Compound; Space group; Method; Result
triclinic Sb(PO4)(OH); P-1; HSE06; theoretical band gap 3.45 eV
Sc4MgPt5; P4/mmm; r2SCAN; "density 11.32 g/cm³; energy above competing phases 10 meV/atom; cohesive energy 5.86 eV/atom; states at Fermi level 0.46 per eV per atom"